DFT results

We ran ωB97M-V/C-PCM//B3LYP-D4 on the aqueous cleavage of the Ge-H bond of Ge(GeH3)2(OH)-H (a cluster model of germanium) by HF (3 further explicit waters, etchant at 1 mol/L, an alternative to the lowest path found, associative path) (remark: this method missed its lab check; ωB97M-V's barriers for Ge and SiGe are far above those from measured etch rates) and found that its Δ‡G at 25 °C (greatest increase from the reactants or any preceding local minimum) is 136.4 kJ mol⁻¹.

When the aqueous oxidation of the Si-Si bond of Si(SiH3)2(OH)-SiH3 (a cluster model of silicon) by H2O2 with H3O⁺ (3 more explicit waters, c(etchant) = 1 mol/L, etchant preassembled, oxidation in one step) is calculated with LC-ωPBE-D3(BJ)/SMD//B3LYP-D4 (remark: this method missed its lab check), the Δ‡G at 25 °C (greatest increase from the reactants or any preceding local minimum) is 139.5 kJ mol⁻¹ and the decadic logarithm of the Eyring–Polanyi rate per bond in s⁻¹ at 25 °C with the pre-formed etchant complex at 1 mol dm⁻³ is -11.6.

When the aqueous cleavage of the Y-O bond of YF2(H2O)-OY(OH)2(H2O) (a cluster model of Y2O3) by HCl (3 further explicit waters, etchant at 1 mol/L, its parts already together, a path on which the metal first binds the new group) is calculated with ωB97M-V/C-PCM//B3LYP-D4 (remark: this method missed its lab check; rough, as its top isn't a saddle; the metal has fewer neighbors than in many solids, so may react far more easily than its film; the metal may hold too few waters; ωB97M-V's barriers on metals are below measured ones; forms with a further bridge, which can be much lower, were left out), the Δ‡G at 25 °C (greatest increase from the reactants or any preceding local minimum) is 71.8 kJ mol⁻¹ and the decadic logarithm of the Eyring–Polanyi rate per bond in s⁻¹ at 25 °C with the pre-formed etchant complex at 1 mol dm⁻³ is 0.2.

We ran ωB97M-V/C-PCM//B3LYP-D4 on In-O cleavage by H₃PO₄(aq) in a model of In silicate (cluster: [In(OH)₃-OSi(OH)₃]⁻) (3 additional explicit water molecules, 1 M etchant, pathway in which the metal first binds the incoming group) (remark: this method missed its lab check; the metal has fewer neighbors than in many solids, so may react far more easily than its film; the metal may hold too few waters; ωB97M-V's barriers on metals are below measured ones; forms with a further bridge, which can be much lower, were left out) and found that its maximum Gibbs energy rise from the reactants or any on- or off-path minimum to a later transition state at 25 °C is 48.7 kJ mol⁻¹ and its log10 of the Eyring rate constant per bond (s⁻¹) at 25 °C and 1 M etchant is 4.3.

We ran PBE0-D3(BJ)/SMD//B3LYP-D4 on the aqueous cleavage of the Si-O bond of Si(OSiH3)2(OH)-OSiH3 (a cluster model of SiO2) by water (helped by acetic acid) (3 further explicit waters, etchant at 1 mol/L, associative path) (remark: this method missed its lab check) and found that its Δ‡G at 25 °C (greatest increase from the reactants or any preceding local minimum) is 80.3 kJ mol⁻¹ and its log10 of the Eyring rate constant per bond (s⁻¹) at 25 °C and 1 M etchant is -1.3.

We ran DLPNO-CCSD(T)/CBS//B3LYP-D4 plus ωB97M-V/SMD solvation on the aqueous cleavage of the Si-C bond of SiF3-CH3 (a cluster model of a low-k organosilicate) by OH⁻ (2 further explicit waters, etchant at 1 mol/L, associative path) (remark: this method missed its lab check) and found that its Δ‡G at 25 °C (greatest increase from the reactants or any preceding local minimum) is 150.5 kJ mol⁻¹ and its log10 of the Eyring rate constant per bond (s⁻¹) at 25 °C and 1 M etchant is -13.6.

When Si-O bond cleavage in Si(OH)₂F-OH by HF in aqueous solution (3 additional explicit water molecules, 1 M etchant, associative pathway, not the lowest path found) is calculated with LC-ωPBE-D3(BJ)/SMD//B3LYP-D4 (remark: this method missed its lab check), the Δ‡G at 25 °C (greatest increase from the reactants or any preceding local minimum) is 46.6 kJ mol⁻¹.

When the aqueous cleavage of the V-O bond of VO(OH)2-OVO(OH)2 (a cluster model of V2O5) by H3PO4 (3 further explicit waters, etchant at 1 mol/L, an alternative to the lowest path found, a path on which the metal first binds the new group) is calculated with r²SCAN-D4/SMD//B3LYP-D4 (remark: this method missed its lab check; the metal has fewer neighbors than in many solids, so may react far more easily than its film; the metal may hold too few waters; ωB97M-V's barriers on metals are below measured ones; forms with a further bridge, which can be much lower, were left out), the Δ‡G at 25 °C (greatest increase from the reactants or any preceding local minimum) is 53.5 kJ mol⁻¹.

We ran LC-ωPBE-D3(BJ)/SMD//B3LYP-D4 on the reaction of HO₂⁻ with Si(OH)₂-Si in aqueous solution (Si-Si bond oxidation, (100)-like edge of a Si10 cage cluster capped with H) (multistep oxidation in 1 M etchant with 3 extra explicit solvent waters) (remark: this method missed its lab check) and found that its Δ‡G at 25 °C (greatest increase from the reactants or any preceding local minimum) is 48.9 kJ mol⁻¹ and its log10 of the Eyring rate constant per bond (s⁻¹) at 25 °C and 1 M etchant is 4.2.

When the aqueous cleavage of the Si-Ge bond of SiH2(GeH3)-GeH3 (a cluster model of SiGe) by HF with acetic acid (3 further explicit waters, etchant at 1 mol/L, its parts already together, associative path) is calculated with r²SCAN-D4/SMD//B3LYP-D4 (remark: this method missed its lab check; ωB97M-V's barriers for Ge and SiGe are far above those from measured etch rates), the Δ‡G at 25 °C (greatest increase from the reactants or any preceding local minimum) is 94.5 kJ mol⁻¹ and the decadic logarithm of the Eyring–Polanyi rate per bond in s⁻¹ at 25 °C with the pre-formed etchant complex at 1 mol dm⁻³ is -3.8.

When the HF-assisted hydrolysis of the Si–Cl bond in SiCl₂(OH)-Cl in aqueous solution (plus 3 explicit H2O, etchant conc. 1 M, proceeding associatively) is calculated with ωB97M-V/C-PCM//B3LYP-D4 (remark: this method missed its lab check), the maximum Gibbs energy rise from the reactants or any on- or off-path minimum to a later transition state at 25 °C is 55.5 kJ mol⁻¹ and the log10 of the Eyring rate constant per bond (s⁻¹) at 25 °C and 1 M etchant is 3.1.

We ran ωB97M-V/C-PCM//B3LYP-D4 on the aqueous cleavage of the Ge-H bond of Ge(GeH3)2(OH)-H (a cluster model of germanium) by F⁻ (3 further explicit waters, etchant at 1 mol/L, a second alternative to the lowest path found, direct path with no adduct) (remark: this method missed its lab check; ωB97M-V's barriers for Ge and SiGe are far above those from measured etch rates) and found that its Δ‡G at 25 °C (greatest increase from the reactants or any preceding local minimum) is 142.5 kJ mol⁻¹.

We ran ωB97M-V/SMD//B3LYP-D4 on Ge–Ge scission by F⁻ in aqueous media (germanium modeled as the GeH₂(OH)–GeH₃ cluster) (3 additional H2O treated explicitly, etchant at 1 mol dm⁻³, associative route as a second alternative to the lowest found) (remark: this method missed its lab check; rough, as a constrained structure stands in for a saddle; ωB97M-V's barriers for Ge and SiGe are far above those from measured etch rates) and found that its Δ‡G at 25 °C (greatest increase from the reactants or any preceding local minimum) is 127.3 kJ mol⁻¹.

We ran LC-ωPBE-D3(BJ)/SMD//B3LYP-D4 on the wet-chemical oxidation of SiGe by aqueous H₂O₂ as modeled at the Si-Si bond of the SiH₂(OH)-Si(GeH₃)₃ cluster (3 further explicit waters, etchant at 1 mol/L, a second alternative to the lowest path found, multistep oxidation) (remark: this method missed its lab check) and found that its Δ‡G at 25 °C (greatest increase from the reactants or any preceding local minimum) is 119.1 kJ mol⁻¹.

When the aqueous-phase attack of the OH⁻ ion that cleaves the Si–N bond of Si(OH)₃-N(SiH₃)₂ (a cluster representing silicon nitride) (3 additional explicit water molecules, 1 M etchant, associative pathway, not the lowest path found) is calculated with DLPNO-CCSD(T)/CBS//B3LYP-D4 plus ωB97M-V/SMD solvation (remark: this method missed its lab check; ωB97M-V's Si-N barriers are far below those from measured etch rates), the Δ‡G at 25 °C (greatest increase from the reactants or any preceding local minimum) is 85.0 kJ mol⁻¹.

When Si–C scission (cluster: Si(OSiH₃)₂(OH)-CH₃, model for: low-k SiCOH, etchant: aq. F⁻) (plus 3 explicit H2O, etchant conc. 1 M, proceeding associatively) is calculated with ωB97M-V/SMD//B3LYP-D4 (remark: this method missed its lab check), the Δ‡G at 25 °C (greatest increase from the reactants or any preceding local minimum) is 169.6 kJ mol⁻¹, the log10 of the Eyring rate constant per bond (s⁻¹) at 25 °C and 1 M etchant is -16.9 and the log_10 of the second-order transition-state theory rate constant per bond in M⁻¹ s⁻¹ (25 °C, dilute limit) is -16.9.

When the aqueous oxidation of the Si-Si bond of SiH(OSiH3)2-SiH3 (a cluster model of silicon's native oxide) by H2O2 (3 further explicit waters, etchant at 1 mol/L, multistep oxidation) is calculated with ωB97M-V/C-PCM//B3LYP-D4 (remark: this method missed its lab check), the Δ‡G at 25 °C (greatest increase from the reactants or any preceding local minimum) is 110.1 kJ mol⁻¹ and the log10 of the Eyring rate constant per bond (s⁻¹) at 25 °C and 1 M etchant is -6.5.

When Si–C scission (cluster: SiF₃-CH₃, model for: low-k OSG, etchant: aq. HF₂⁻) (plus 4 explicit H2O, etchant conc. 1 M, proceeding associatively) is calculated with ωB97M-V/SMD//B3LYP-D4 (remark: this method missed its lab check), the Δ‡G at 25 °C (greatest increase from the reactants or any preceding local minimum) is 107.6 kJ mol⁻¹, the log10 of the Eyring rate constant per bond (s⁻¹) at 25 °C and 1 M etchant is -6.1 and the log_10 of the second-order transition-state theory rate constant per bond in M⁻¹ s⁻¹ (25 °C, dilute limit) is -6.1.

When the aqueous cleavage of the Si-O bond of Si(CH3)-O at a corner of the cage Si4O6, whose other corners bear H (a cluster model of a low-k organosilicate) by F⁻ (3 further explicit waters, etchant at 1 mol/L, associative path) is calculated with ωB97M-V/SMD//B3LYP-D4 (remark: this method missed its lab check), the Δ‡G at 25 °C (greatest increase from the reactants or any preceding local minimum) is 42.0 kJ mol⁻¹, the log10 of the Eyring rate constant per bond (s⁻¹) at 25 °C and 1 M etchant is 5.4 and the log_10 of the second-order transition-state theory rate constant per bond in M⁻¹ s⁻¹ (25 °C, dilute limit) is 5.4.

When the breaking of the germanium-germanium bond in Ge(GeH₃)₂F-GeH₃ (a molecular model of germanium) by the HF₂⁻ ion in water (plus 3 explicit H2O, etchant conc. 1 M, proceeding associatively) is calculated with r²SCAN-D4/SMD//B3LYP-D4 (remark: this method missed its lab check; ωB97M-V's barriers for Ge and SiGe are far above those from measured etch rates), the Δ‡G at 25 °C (greatest increase from the reactants or any preceding local minimum) is 120.2 kJ mol⁻¹ and the log10 of the Eyring rate constant per bond (s⁻¹) at 25 °C and 1 M etchant is -8.3.

When the aqueous cleavage of the Si-O bond of Si(OH)2F-OSi(OH)3 (a cluster model of SiO2) by acid hydrolysis with H3O⁺ (3 further explicit waters, etchant at 1 mol/L, associative path) is calculated with ωB97M-V/SMD//B3LYP-D4 (remark: this method missed its lab check; probably too high, as the hydronium must stay beside the bond), the Δ‡G at 25 °C (greatest increase from the reactants or any preceding local minimum) is 80.8 kJ mol⁻¹, the log10 of the Eyring rate constant per bond (s⁻¹) at 25 °C and 1 M etchant is -1.4 and the log_10 of the second-order transition-state theory rate constant per bond in M⁻¹ s⁻¹ (25 °C, dilute limit) is -1.4.

We ran LC-ωPBE-D3(BJ)/SMD//B3LYP-D4 on HCl attack on cluster-modeled low-k organosilicate (Si(CH₃)₃-OSiH₃) in water with Si-O bond rupture (3 additional explicit water molecules, 1 M preassociated etchant, direct pathway without adduct formation) (remark: this method missed its lab check) and found that its Δ‡G at 25 °C (greatest increase from the reactants or any preceding local minimum) is 91.7 kJ mol⁻¹ and its decadic logarithm of the Eyring–Polanyi rate per bond in s⁻¹ at 25 °C with the pre-formed etchant complex at 1 mol dm⁻³ is -3.3.

When the aqueous-phase attack of the HF₂⁻ ion that cleaves the Si–N bond of Si(OH)₃-NHSiF₃ (a cluster representing silicon nitride) (plus 3 explicit H2O, etchant conc. 1 M, proceeding associatively) is calculated with PBE0-D3(BJ)/SMD//B3LYP-D4 (remark: this method missed its lab check; a lower path may exist; ωB97M-V's Si-N barriers are far below those from measured etch rates), the Δ‡G at 25 °C (greatest increase from the reactants or any preceding local minimum) is 75.2 kJ mol⁻¹ and the log10 of the Eyring rate constant per bond (s⁻¹) at 25 °C and 1 M etchant is -0.4.

When the cleavage of the Ge–Si bond by aqueous HF₂⁻ in the GeH(OH)₂-SiH₃ cluster model of SiGe (3 extra explicit H2O, [etchant] = 1 M, direct route, no adduct) is calculated with ωB97M-V/C-PCM//B3LYP-D4 (remark: this method missed its lab check; ωB97M-V's barriers for Ge and SiGe are far above those from measured etch rates), the Δ‡G at 25 °C (greatest increase from the reactants or any preceding local minimum) is 138.9 kJ mol⁻¹ and the log10 of the Eyring rate constant per bond (s⁻¹) at 25 °C and 1 M etchant is -11.5.